Calculated properties

the aqueous conversion of [VO(C2H3O2)(H2O)4]⁺ (distorted octahedral, doublet, ligand bound by 1 carboxyl O) to [VO(C2H3O2)(H2O)3]⁺ (square pyramidal, doublet, ligand bound by 1 carboxyl O) (balanced by liquid water; ligand, in any protonation state: acetate) was studied in LC-ωPBE-D3(BJ)/SMD//B3LYP-D4 with no outer waters (remark: not checked against measurements), where its standard free energy change ΔG° at 25 °C equals 3.9 kJ mol⁻¹.
Within HSE, K$_{\mathrm{Al}}$ in ordered Ga$_{0.25}$Al$_{0.75}$P (space group P$\bar{4}$3m) (ordered phase of the alloy) (remark: a charge may not be stable) is found to have a (3+/1+) level relative to the valence band maximum of 0.03 eV and a (3+/1+) level's depth below the conduction band minimum of 2.28 eV.
Within r2SCAN on r2SCAN+rVV10 geometries, a Cl atom (bonded to Ta, and to Ti of the surface) of intact adsorbed TaCl5 on TiN(111), with a full layer of O in the places of the next N, and H on one O in three (coverage 1.08 per nm²) (remark: an idealized termination; a bond of the surface opens) is found to have a ground-state partial charge on Cl from Bader analysis of -0.59 e, a q$_{Bader}$(Cl) with the core hole (hole charge included) of 0.01 e and a ΔN$_{Bader}$ of the adsorbate (core-hole state minus ground state, overestimates charge transfer) of 0.77.
the reaction Rh(EtCp)(chd)* → Rh(EtCp)* + chd* on Rh(211) precovered with 1.1 (EtCp) per nm² (1.78 nm² cell, chd: 1,3-cyclohexadiene) was studied in RPBE//rev-vdW-DF2 (remark: DFT didn't follow the whole path), where its E$_{TS}$ − E(gas-phase reactant) equals 0.19 eV and its transition-state energy relative to that on the clean surface, both referenced to the gas phase equals 0.60 eV.
Within HSE06 on r2SCAN geometries, a Ga atom (bonded to 4 O; 3.18 Å from the defect) at an O vacancy (charge 0; the missing O was bonded to 2 Ga and 2 Zn; nearest metals Ga at 1.3 Å, Zn at 1.8 Å, Zn at 2.0 Å, Ga at 2.4 Å and Ga at 3.2 Å) in amorphous multicomponent oxide with In, Ga and Zn cations in a mole ratio of 1:2:1 (remark: such values missed their lab check; a learned potential made the glass; includes a lasting rearrangement of the glass) is found to have a C_Q(⁷¹Ga) of 11.7 MHz.
Mo$_{\mathrm{In}}$ in ordered In$_{0.25}$Al$_{0.75}$As (space group P$\bar{4}$3m) (ordered phase of the alloy) was studied in DD-RSH-CAM, where its ZPL position for electron capture by a center of charge +1 equals 1.22 eV, its E$_{rel}$ (e⁻ capture at q = +1) equals 0.22 eV, its mean phonon energy E$_{ph}$ for capture of an electron by the +1 charge state equals 28 meV, its lower bound on the Huang–Rhys factor S for electron capture in charge state +1 equals 8.0, its configuration-coordinate crossing-point barrier for electron capture by the +1 charge state equals 1.12 eV and its luminescence band maximum for radiative capture of an electron by the defect with charge +1 equals 1.00 eV.
Li-doped rocksalt Zn$_{0.67}$Mg$_{0.33}$O with 8.33% cation substitution and charge-compensating vacancies on 4.17% of the oxygen sites (fully relaxed Zn$_{28}$Mg$_{16}$Li$_4$O$_{46}$ supercell, one special quasi-random structure) was studied in r²SCAN (remark: the same calculation in HSE06 missed its lab check), where its calculated bandgap (counting any defect levels) equals 1.7 eV.
Cu$_{\mathrm{i}}$-Sn$_{\mathrm{Si}}$ in Si-I (charge 0, spin 1/2, about C2v symmetry, nucleus: Cu with 9 Si at 2.44 to 2.79 Å and 1 Sn at 2.77 Å, part of the defect and with the most spin) was studied in DD-PBE0 on HSE06 geometries (remark: not checked against measurements; probably depends on the cell's size), where its C$_Q$(⁶³Cu) equals 4.10 MHz.
The reaction Ge2H6(g) → Ge2H5* + H* (dissociative adsorption; Ge2H5 goes to the Ge adatom and H to the Ge rest atom) at an adatom and the nearest rest atom (bare Ge and bare Ge) on clean Ge(111)-(2×2) with adatoms (lateral cell area of 1.66 nm²) was studied in HSE06-D3(BJ)//r2SCAN+rVV10 (remark: not checked against measurements), where its adsorption energy of the reactant before it reacts (negative values mean binding) equals -0.56 eV and its reaction energy with the separated reactants as the zero of energy, to the product equals -1.40 eV.
gaseous AuMe2(PMe3) (name: dimethyl(trimethylphosphine)gold) was studied in binary-encounter-Bethe (BEB) theory on G0W0 levels//ωB97X-D3(BJ) (remark: not checked against measurements), where its peak electron-impact total ionization cross section (TICS) equals 28.4 Å² and its energy of the electron-impact ionisation cross-section maximum equals 70 eV.
An O atom (bonded to C, and to Al of the surface) of intact adsorbed hexafluoroacetylacetone (enol) on amorphous Al$_2$O$_3$ bearing 7.2 fluorine atoms per square nanometer (surface coverage 0.90 nm⁻²) was studied in r2SCAN on r2SCAN+rVV10 geometries (remark: one small patch, and a learned potential made the glass; the surface is metastable, as it has a lower form), where its ground-state partial charge on O from Bader analysis equals -1.30 e, its q$_{Bader}$(O) with the core hole (hole charge included) equals -0.77 e and its ΔN$_{Bader}$ of the adsorbate (core-hole state minus ground state, overestimates charge transfer) equals 0.14.
Within PW6B95-D3(BJ)//ωB97X-D3(BJ), the reactant complex of the gas-phase ligand exchange ScH2Cl + SiH4 → ScH3 + SiH3Cl (singlet) (remark: not checked against measurements) is found to have a H(298 K) − ΣH(free reactants, 298 K) of -39.9 kJ mol⁻¹.
Within r²SCAN, an O atom (bonded to 4 In; 3.64 Å from the defect) at interstitial H (charge -1; as a hydroxyl; nearest metals In at 2.6 Å, In at 2.6 Å, Ga at 2.8 Å, Ga at 2.9 Å and In at 2.9 Å) in a-InGaO (In:Ga = 2:1) (remark: not checked against measurements; a learned potential made the glass; it may ionize in a larger cell; metals trap two of the electrons, and in HSE06 such forms are almost never as stable as charge +1; includes a lasting rearrangement of the glass; without the cell's charged background, about 0.2 eV higher per unit of positive charge; with the core hole its sign may differ) is found to have an initial-state O 1s core-level shift (CLS) from the mean O binding energy in the defect-free film of -0.23 eV and a defect-induced initial-state shift in the O 1s binding energy of the same atom of -0.03 eV.
Within HSE06 ΔSCF on r2SCAN geometries, an In atom (neighbours O at 2.01, 2.13, 2.14, 2.16 and 2.23 Å; nearest metal In at 3.15 Å) in a-InGaO (In:Ga = 1:5) (quenched sample no. 5, free of defects) (remark: not checked against measurements; a learned potential made the glass) is found to have an indium 3d core-level binding energy minus its mean value in the film without defects of 0.10 eV.
Within optB88-vdW//rev-vdW-DF2, the reaction Ru(Me-amd)2(CO)2* → Ru(Me-amd)2(CO)* + CO* on Al-terminated RuAl(100) precovered with 4.3 C2H5 per nm² (1.61 nm² cell, Me-amd: N,N'-dimethylacetamidinate) (remark: the same calculation in rev-vdW-DF2 missed its lab check on clean surfaces' barriers) is found to have an intrinsic activation energy of the surface step, from the adsorbed reactant of 2.07 eV and an E$_{TS}$ − E(gas-phase reactant) of 0.79 eV.
Within rev-vdW-DF2, Al(C$_2$H$_5$)$_2$I adsorbed on the Al-terminated (110) surface of γ-TiAl (remark: this method missed its lab check on binding energies; some starts fell apart, so it may be short-lived) is found to have a harmonic Gibbs free energy of adsorption at 10 Pa and 200 °C of -0.08 eV and a harmonic Gibbs free energy of adsorption at 10 Pa and 300 °C of 0.21 eV.